Simulation summary

the SiH4* → SiH3* + H* step on the (0001) facet of Ru precovered with 1.3 hfac per nm² (1.59 nm² cell, hfac: hexafluoroacetylacetonate) was studied in harmonic transition-state theory on RPBE//rev-vdW-DF2 (remark: no saddle, as the path falls straight to the products; may be too fast, as any rise to the separated fragments isn't counted; a reactant or product has no intact minimum), where its log10(k_rev/s⁻¹) at 300 °C, per site at unit coverages equals 11.6.
Within DFT-r2SCAN, the 14 O atoms (those within 4 Å of the defect) at an O vacancy (charge 0; the missing O was bonded to 1 In and 2 Ga; nearest metals In at 1.4 Å, Ga at 1.8 Å, Ga at 2.3 Å, In at 3.5 Å and In at 3.5 Å) in amorphous phase of In-Ga-Zn-O with 3:1:1 cation stoichiometry (remark: not checked against measurements; a learned potential made the glass; it may ionize in a larger cell) is found to have a mean initial-state ΔEB(O 1s) relative to the same atoms with no defect of 0.08 eV.
Within transition-state theory on RPBE//r2SCAN+rVV10, the reaction SiH3* → SiH2* + H* (decomposition of an adsorbed fragment; the group's H moves to a surface Si atom that is three or more bonds from its site, and its Si atom bonds to a surface Si atom that is two bonds from its site) at the two atoms of one dimer (Si-SiH3 and Si-H) on Si(001) 2×1 surface without co-adsorbates (2.36 nm² cell) (remark: r2SCAN+rVV10 missed its lab check on barriers; a bare dimer is flat rather than buckled in some state; a spin crossing wasn't calculated) is found to have a common logarithm of the reaction rate constant over the barrier (s⁻¹) at T = 400 °C of 4.5, a common logarithm of the reaction rate constant over the barrier (s⁻¹) at T = 600 °C of 6.3 and a common logarithm of the reaction rate constant over the barrier (s⁻¹) at T = 800 °C of 7.5.
The reaction Si-O + NH3 → Si-NH2 + H-O of one molecule with one Si-O bond in amorphous Si44O66 cell representing SiOₓ at x = 1.5 (at one 1.62 Å bond picked as typical, with the attacked Si bonded to 3 O and 1 Si, and the leaving O to 2 Si at an angle of 150° to the bond) was studied in PBE0-D3(BJ) on r2SCAN+rVV10 geometries (remark: the same calculation in r2SCAN+rVV10 missed its lab check on reaction energies; the glass is a bond-switching model; other bonds change too), where its E(product) − E(empty glass) − E(free molecule) equals 1.17 eV.
The etch step (*Ge)2(*GeI)GeI + H2O(g) → (*Ge)2(*GeI)Ge(OH) + HI(g) (H2O replacing I) on dimerized Ge(100)-(2×1) with one terminal Ge-I bond per dimer atom (1.28 nm² cell) was studied in r2SCAN+rVV10 (remark: this method missed its lab check on barriers), where its activation energy from the adsorbed state equals 1.10 eV, its transition state energy ETS referenced to the free reactants equals 0.78 eV, its reverse barrier height measured from the adsorbed product state equals 0.46 eV and its overall reaction barrier, taken as the greatest climb from any state to a later one on the energy profile including desorption equals 1.10 eV.
Within PBEsol on HSE06 geometries, Vac_O in monoclinic InGaZnO4 (space group P2/m) (Ga and Zn ordered in rows, charge +1, spin 1/2, on the O site with 3 In and 1 Zn at a mean 2.12 Å, about Cs symmetry, nucleus: Zn with 4 O at 1.92 to 2.15 Å, 3.78 Å from the atom with the most spin) (remark: this charge is never the stable one) is found to have a ⁶⁷Zn quadrupolar coupling constant CQ of 31.4 MHz and a net spin within the atom's Voronoi cell of 0.072 electrons.
The reaction Sn* + 4 F* + 2 Htfac(g) → Sn vacancy + SnF2(tfac)2(g) + 2 HF(g) (tfac = trifluoroacetylacetonate) at a top Sn atom (originally bonded to 5 O and 1 F) on fluorinated (110) face of rutile-phase SnO2 carrying 9.3 fluorine atoms per square nanometer (1.29 nm² cell) was studied in RPBE//r2SCAN+rVV10 (remark: r2SCAN+rVV10 missed its lab check on which materials etch; sensitive to the slab's thickness), where its net reaction energy per atom removed equals 2.67 eV.
the product-side complex in the gas-phase protolytic ligand exchange RhF5I + HI → RhF4I2 + HF (doublet) was studied in ωB97X-D3(BJ) (remark: spin-contaminated), where its internuclear distance R(F–H) of the additional bond between the two reactant fragments equals 1.41 Å, its F-H Mayer bond order (extra bond between the reactants) equals 0.19, its r(I–I) for the extra bond between the two reactant fragments equals 5.19 Å, its Mayer bond order of the additional I–I bond between the two reactants equals 0.14, its Hirshfeld charge of the first reactant fragment equals -0.49 e and its integrated spin density on the atoms of reactant 1 equals 0.04.
Within DD-RSH-CAM, Ca_Zr in ordered Hf0.5Zr0.5O2 (space group P-1) (an ordered alloy) is found to have a maximum stable charge state, q_max of 2 e and a lowest stable charge state q of -2 e.
The reaction N(g) → N(surface) on initially clean Mo(211) after adsorption of 12.4 N atoms per nm² (0.97 nm² cell) was studied in RPBE//r2SCAN+rVV10 (remark: r2SCAN+rVV10 missed its lab check; a rebuilt layer, which a real surface needn't reach; r2SCAN+rVV10's magnetism here may be an artefact), where its average reaction energy from zero to this coverage equals -6.08 eV.
Within ωB97X-D3(BJ), the encounter complex of RhCl3 and CH3CH(CH3)OH in the gas-phase protolysis yielding Rh(CH3CH(CH3)O)Cl2 and HCl (singlet) is found to have a Hirshfeld charge of the first reactant fragment of -0.21 e.
Within RPBE on r2SCAN geometries, one impact of a neutral 50 eV Ar atom on fluorinated monoclinic HfO2(-111), with 18.3 F per nm², after adding 6.1 HF per nm² (incident along the normal, aimed at a point 0.1 Å from the highest Hf atom, on a line that passes 1.11 Å from F 1.6 Å above the top and 1.72 Å from F 1.2 Å above the top, slab at 0 K, at the moment of the greatest force on the projectile) (remark: not checked against measurements; one trajectory, not a mean) is found to have a PE vs. resting slab + distant projectile of 26.25 eV.
A surface In atom (bonded to 3 P, and to I of the adsorbate; 0.2 Å below the adsorbate-free surface's top heavy atom; one of 2 alike) beside reacted SiH2I2 (split into H2ISi (on In and P) and I (on In)) on bare InP (110) substrate (coverage 0.68 per nm²) was studied in r2SCAN ΔSCF on r2SCAN+rVV10 geometries (remark: its lab check passed, but had no case like this; its calibration, in a metal, may not carry over; other products may be lower), where its In 3d5/2 BE (vs. E_vac of the adsorbate-free surface, one-point calibration to experiment) equals 449.34 eV.
Within r2SCAN-D4/SMD//B3LYP-D4, cleavage of Si(OH)3-SiH2PH2 at its Si-Si bond by HF2⁻ in water, as a cluster model for phosphorus-doped silicon (3 further explicit waters, etchant at 1 mol/L, associative path) (remark: this method missed its lab check) is found to have a ΔG(separated reactants → reactant complex) at 25 °C of 4.3 kJ mol⁻¹, a ΔG at 25 °C from the separated reactants to the first transition state (Si–F bond formation with hydrogen transfer) of 41.2 kJ mol⁻¹, a relative free energy ΔG of the adduct IM1 at 25 °C (separated reactants taken as zero) of 27.6 kJ mol⁻¹, a Gibbs energy change from the separated reactants to transition state 2 (Si–Si bond scission) at 25 °C of 51.2 kJ mol⁻¹, a relative Gibbs energy ΔG of INT2 (bond cleaved, incoming group bound to the central atom, 25 °C, separated reactants as zero) of 17.9 kJ mol⁻¹ and a free energy of the product complex with respect to the isolated reactants at 25 °C of -112.3 kJ mol⁻¹.
The reaction PH3(g) → PH2* + H* (dissociative adsorption; PH2 goes to the Ga atom and H to the Sb atom) at two bonded surface atoms (bare Ga and bare Sb) on clean GaAs(110) surface (1.35 nm² cell) was studied in ωB97M-V//r2SCAN+rVV10 (remark: not checked against measurements), where its pre-reaction adsorption energy, negative when bound equals -0.77 eV and its E_rxn (product vs. separated reactants) equals 0.12 eV.
a wurtzite Ga0.67Sc0.33N(0001) film sandwiched between Ti-terminated TiC(111) electrodes under short-circuit conditions (8 cation planes thick, ordered alloy with zigzag chains of the rarer cation, rock-salt TiC strained to fit the film, single domain) was studied in LDA on r2SCAN+rVV10 geometries (remark: the same calculation in r2SCAN+rVV10 missed its lab check; the electrode is strained by up to 6.3%; an interface reacted; rough, as the potential in the film isn't linear; includes any change in the interface's bonding), where its electron barrier with polarization pointing away from the electrode minus that with it pointing toward the electrode equals 0.42 eV.
O2 adsorbate on α-quartz SiO2(0001) with 9.7 F atoms nm⁻² (coverage 0.70 per nm², intact) was studied in r2SCAN+rVV10, where its deformation energy of the surface equals 0.00 eV, its ΔE_def of the adsorbate equals 0.00 eV, its interaction term of the adsorption energy, with adsorbate and surface in their deformed geometries equals -0.13 eV, its E_ads,nl (nonlocal dispersion part of the adsorption energy) equals -0.08 eV, its change in zero-point energy upon adsorption equals 0.02 eV and its highest adsorbate harmonic frequency equals 1626 cm-1.
the gas-phase formation of Hf(OH)4 and HF from Hf(OH)3F and H2O by protonolysis was studied in ωB97M-V//ωB97X-D3(BJ) (remark: this method missed its lab check on transition metals' reaction enthalpies), where its reaction enthalpy ΔHr (298 K) equals 54.5 kJ mol⁻¹, its Gibbs free energy of the products relative to the reactants at 100 °C and 1 bar equals 52.9 kJ mol⁻¹, its Gibbs free energy of the products relative to the reactants at 200 °C and 1 bar equals 52.8 kJ mol⁻¹, its Gibbs free energy of the products relative to the reactants at 300 °C and 1 bar equals 52.5 kJ mol⁻¹ and its Gibbs free energy of the products relative to the reactants at 400 °C and 1 bar equals 52.2 kJ mol⁻¹.
Within ωB97X-D3(BJ), the transition state of the gas-phase ligand exchange Al(CH3CH(CH3)O)(CH3)2 + GeH4 → AlH(CH3CH(CH3)O)(CH3) + GeH3CH3 (singlet path) is found to have a r(Ge–C) for the bond being formed of 2.34 Å and a Mayer bond order of the forming Ge-C bond of 0.47.
Within harmonic transition-state theory on optB88-vdW//rev-vdW-DF2, the reaction SiCl3N(CH3)2* → N(CH3)2* + SiCl3* on Mo/Si-terminated tetragonal MoSi2(110) (remark: the same calculation in rev-vdW-DF2 missed its lab check on barriers; only an estimate, as no saddle converged) is found to have a log10 of the forward rate coefficient in s⁻¹ at 200 °C of 5.0, a log10 of the forward rate coefficient in s⁻¹ at 300 °C of 6.5, a log10 of the forward rate coefficient in s⁻¹ at 400 °C of 7.6, a log10(k_rev/s⁻¹) at 300 °C, per site at unit coverages of 4.1 and a log10 of the fraction of gas-phase collisions with the surface that lead to reaction at 300 °C of 0.0.
Within DFT-PBEsol, diffusion of the interstitial N along the coincidence interface of IrAl(110) with O-terminated α-quartz SiO2(0001) (matched at 10:6 surface cells, rotated by 0°, SiO2 strained by 1.4% and -0.6%) (remark: the same calculation in r2SCAN missed its lab check; an idealized interface) is found to have a migration barrier along [001] of 2.18 eV, a migration barrier along [1-10] of 1.97 eV, a lowest-direction migration energy relative to bulk of 1.48 eV and a migration barrier in the easiest direction minus the bulk's, plus the segregation energy of -1.74 eV.
Within r2SCAN on r2SCAN+rVV10 geometries, a free-standing (111) slab of polar orthorhombic (Pca21) HfO2 with 6 cation layers (polar axis c, with 1 × (OH⁻ added on the positive face and H⁺ added on the negative face), doped with 1 Al for Hf and 1 interstitial H per 45 Å² cell, dopants in the outermost cation layer at the polarization's positive face) (remark: the same calculation in r2SCAN+rVV10 missed its lab check) is found to have an Al segregation energy ΔE_seg (mid-film reference, negative when energetically preferred) of -1.425 eV per Al.
Re on Mg's site in MgZnSe2 (space group P-4m2) (an ordered alloy) was studied in DFT-HSE06, where its shortest Re–Se bond length, q = +3 equals 2.34 Å, its Re displacement from the ideal lattice site, charge state +3 equals 0.01 Å, its shortest Re–Se bond length, q = 0 equals 2.56 Å and its Re displacement from the ideal lattice site, charge state 0 equals 0.07 Å.
SiClF3(ads) → SiF3(ads) + Cl(ads) on CoSi2(110) with mixed Co/Si termination was studied in harmonic transition-state theory on RPBE//rev-vdW-DF2, where its log10(k_rev/s⁻¹) at 300 °C, per site at unit coverages equals 1.1 and its log10 of the fraction of gas-phase collisions with the surface that lead to reaction at 300 °C equals -12.8.
A surface Si atom (bonded to 3 N, and to F of the adsorbate; 0.4 Å below the adsorbate-free surface's top heavy atom) beside intact adsorbed octafluorocyclobutane on bare β-Si3N4(0001) (coverage 0.67 per nm²) was studied in r2SCAN ΔSCF on r2SCAN+rVV10 geometries (remark: its lab check passed, but had no case like this; the surface is metastable, as it has a lower form; at best metastable, as a reacted form is lower), where its Si 2p3/2 BE (vs. E_vac of the adsorbate-free surface, one-point calibration to experiment) equals 107.57 eV, its XPS chemical shift of Si 2p3/2 from the substrate component equals 0.76 eV, its initial-state contribution to the Si 2p3/2 core-level shift relative to the substrate peak equals 0.70 eV and its final-state term of ΔEB(Si 2p3/2) relative to the substrate peak equals 0.06 eV.
Within binary-encounter-Bethe (BEB) theory on G0W0 levels//ωB97X-D3(BJ), gaseous ZrCl2(NMe2)2 (name: dichlorobis(dimethylamido)zirconium) (remark: not checked against measurements) is found to have a rate coefficient for ionization by electron impact (Maxwell–Boltzmann distribution, k_BT_e = 2 eV) of 7.8e-16 m³/s, a rate coefficient for ionization by electron impact (Maxwell–Boltzmann distribution, k_BT_e = 3 eV) of 6.2e-15 m³/s, a rate coefficient for ionization by electron impact (Maxwell–Boltzmann distribution, k_BT_e = 5 eV) of 4e-14 m³/s and a rate coefficient for ionization by electron impact (Maxwell–Boltzmann distribution, k_BT_e = 10 eV) of 2e-13 m³/s.
An O atom (bonded to 1 In and 2 Ga; 1.72 Å from the defect) at interstitial H (charge -1; as a hydroxyl; nearest metals Ga at 2.5 Å, In at 2.6 Å, Ga at 2.8 Å, In at 2.9 Å and Ga at 2.9 Å) in amorphous In-Ga oxide (In:Ga = 1:2) was studied in DFT-r2SCAN (remark: such values missed their lab check; a learned potential made the glass; metals trap two of the electrons, and in HSE06 such forms are almost never as stable as charge +1; includes a lasting rearrangement of the glass; the sign means little, as η is near 1), where its ¹⁷O NMR quadrupolar coupling parameter C_Q equals -4.06 MHz and its quadrupolar asymmetry equals 0.92.
C-doped InAlP2 (P4̅m2), 3.12% C_P, 6.8×10²⁰ cm⁻³ (ordered alloy, periodic array of neutral dopants, at the undoped r2SCAN lattice, no spin-orbit coupling) was studied in LAK on r2SCAN geometries (remark: not checked against measurements), where its calculated forbidden energy gap of the dopant-free host equals 2.325 eV.
Within DFT-PBEsol, Ti in fcc Al: grain-boundary diffusion, Σ9 (221)[1-10] symmetric tilt (remark: the same calculation in r2SCAN missed its lab check) is found to have an energy of substitutional Ti relative to the lowest-energy Ti configuration there of 0.00 eV, an energy of the Ti_Al–v_Al pair above the most favourable Ti configuration there of 0.25 eV and an energy penalty for Ti as an interstitial or interstitialcy relative to its most stable state there of 0.57 eV.
Within ωB97M-V/SMD//B3LYP-D4, the aqueous oxidation of the Si-Si bond of SiH(NH2)2-SiH3 (a cluster model of silicon-rich nitride) by H2O2 (3 further explicit waters, etchant at 1 mol/L, multistep oxidation) (remark: this method missed its lab check; no saddle was found, so a constrained structure stands in for it) is found to have an electronic energy ΔE of the first TS (formation of the silicon-oxygen bond) with the isolated reactants as zero of 5.8 kJ mol⁻¹.
the reaction SiH2I2* → SiHI2* + H* on Co/Si-terminated CoSi(100) precovered with 1.9 (EtCp) per nm² (1.56 nm² cell) was studied in harmonic transition-state theory on r2SCAN+rVV10//rev-vdW-DF2 (remark: the same calculation in rev-vdW-DF2 missed its lab check on clean surfaces' barriers; it may split as it lands; the slab's lower magnetic state isn't used), where its log10 of the forward rate coefficient in s⁻¹ at 200 °C equals 11.1, its log10 of the forward rate coefficient in s⁻¹ at 300 °C equals 11.5 and its log10 of the forward rate coefficient in s⁻¹ at 400 °C equals 11.8.
Au on Ca's site in CaF2 (space group Fm-3m) was studied in DFT-HSE06 (remark: a charge may not be stable; a further charge may be stable; the carriers may be the host's own), where its maximum stable charge state, q_max equals 3 e.